r2SCAN ΔSCF predicts that an O atom (of a hydroxyl; neighbours In at 2.09 Å (which has 5 O), Zn at 2.09 Å (4 O), In at 2.27 Å (6 O); H at 1.001 Å; 1.0 Å from the defect) at interstitial H (charge +1; as a hydroxyl; nearest metals In at 2.4 Å, In at 2.7 Å, Zn at 2.8 Å, Ga at 2.8 Å and In at 2.9 Å) in amorphous InGaZnO₄ (a-InGaZnO₄) (remark: a learned potential made the glass; without the cell's charged background, about 0.2 eV higher per unit of positive charge) has an O 1s core-level shift (CLS) from the mean O binding energy in the pristine film of 1.44 eV.